Calculated properties

Sc4AlN5 in I4/mmm by rSCAN -> directional harmonic mean hole mass ⟨1/mh*⟩⁻¹ 0.350 m₀
Zn3P2O8 in C2/c by GGA-PBEsol (remark: doubtful) -> directional harmonic mean hole mass ⟨1/mh*⟩⁻¹ 3.402 m₀
Sn2PbSeTe2 in P3m1 by r²SCAN -> directional harmonic mean hole mass ⟨1/mh*⟩⁻¹ 0.077 m₀
Sn3SiO8 in R-3, +0.8% biaxial strain in the (0001) plane by mBJ -> directional harmonic mean hole mass ⟨1/mh*⟩⁻¹ 2.314 m₀